Calculated properties

formula	symmetry	system	theory	remark	result
diamond cubic Si	#227	complex formed by a substitutional Se dopant and a substitutional Sb dopant, charge +1, atom: Sb with 3 Si at 2.55 Å, part of the defect	HSE06 ΔSCF on r2SCAN geometries	such values missed their lab check, which had only other elements; one k-point can split like atoms by about 0.3 eV	Sb 3d binding energy minus that of antimony substituting for silicon in charge state +1 -0.97 eV
cassiterite (SnO2)	-	complex formed by Sb on the Sn site and Ga on the Sn site, charge 0, atom: Sb with 6 O at 1.98 to 2.03 Å, part of the defect	r2SCAN ΔSCF	such values missed their lab check, which had only other elements	Sb 3d binding energy minus that of antimony substituting for tin in charge state +1 -0.47 eV; Sb 3d initial-state CLS vs. Sb_Sn (q = +1) -0.47 eV; final-state component of the Sb 3d CLS (vs. Sb_Sn with q = +1) 0.00 eV